Calculated properties

CdSnGeO2Br2 in Cm, no. 8 was studied in r2SCAN+rVV10, where its theoretical density equals 5.437 g/cm³, its average nearest-neighbor distance ⟨dNN⟩ equals 2.264 Å, its unit-cell parameter a equals 12.49 Å, its length of lattice vector b equals 3.671 Å, its lattice parameter c equals 8.196 Å and its β angle of the conventional unit cell equals 126.3 deg.

Within r²SCAN, RbKIn2PbSn in Imm2, no. 44 is found to have a theoretical density of 5.305 g/cm³, an average nearest-neighbor distance ⟨dNN⟩ of 3.256 Å, a unit-cell parameter a of 6.960 Å, a length of lattice vector b of 6.962 Å, a lattice parameter c of 17.57 Å and an average bond length from Rb to its 9 closest atoms of 3.808 Å.

Cu3Sn in I4/mmm was studied in r²SCAN, where its theoretical density equals 9.179 g/cm³, its average nearest-neighbor distance ⟨dNN⟩ equals 2.694 Å, its unit-cell parameter a equals 3.856 Å, its lattice parameter c equals 7.526 Å and its mean Sn-site bond distance (CN = 12) equals 2.705 Å. In the lab, Cu3Sn (orthorhombic Cu3Ti type, Pmmn) shows a density of 8.9 g/cm³.

HfSn5Se12 in C2, no. 5 was studied in PBEsol, where its theoretical density equals 4.803 g/cm³, its average nearest-neighbor distance ⟨dNN⟩ equals 2.535 Å, its unit-cell parameter a equals 13.11 Å, its length of lattice vector b equals 7.402 Å, its lattice parameter c equals 13.61 Å and its β angle of the conventional unit cell equals 115.8 deg.

KRb2InCl6 in R-3 was studied in r²SCAN, where its theoretical density equals 2.812 g/cm³, its average nearest-neighbor distance ⟨dNN⟩ equals 2.739 Å, its unit-cell parameter a equals 7.836 Å, its lattice parameter c equals 17.90 Å and its mean Rb-site bond distance (CN = 9) equals 3.638 Å.

Within r²SCAN, inverse Heusler Mn2NiGa in F-43m, no. 216 is found to have a theoretical density of 7.258 g/cm³, an average nearest-neighbor distance ⟨dNN⟩ of 2.606 Å, a unit-cell parameter a of 6.019 Å and a mean Mn-site bond distance (CN = 8) of 2.606 Å. Experiment gives it a = 5.907 Å (cubic parent phase, Hg2CuTi type).

Nb3VO10 in Pm, no. 6 was studied in r2SCAN+D3(BJ), where its theoretical density equals 4.313 g/cm³, its average nearest-neighbor distance ⟨dNN⟩ equals 1.807 Å, its unit-cell parameter a equals 3.982 Å, its length of lattice vector b equals 3.756 Å, its lattice parameter c equals 12.61 Å and its β angle of the conventional unit cell equals 90.09 deg.

In2AlP2Sb in Cm, no. 8 was studied in r²SCAN, where its theoretical density equals 4.590 g/cm³, its average nearest-neighbor distance ⟨dNN⟩ equals 2.494 Å, its unit-cell parameter a equals 13.99 Å, its length of lattice vector b equals 4.203 Å, its lattice parameter c equals 5.966 Å and its β angle of the conventional unit cell equals 114.7 deg.